Computed values

SiBr₂Cl₂ surface species on tetragonal MoSi₂(110) with Mo and Si in the outermost layer; optB88-vdW//rev-vdW-DF2 (remark: the same calculation in rev-vdW-DF2 missed its lab check on binding energies); harmonic free energy of adsorption at 10 Pa (200 °C): -1.01 eV; harmonic free energy of adsorption at 10 Pa (300 °C): -0.75 eV; harmonic free energy of adsorption at 10 Pa (400 °C): -0.50 eV